Simulation summary

- Ca2CdN2 (I4/mmm): r2SCAN + spin-orbit coupling E_g (r2SCAN+SOC) 0.30 eV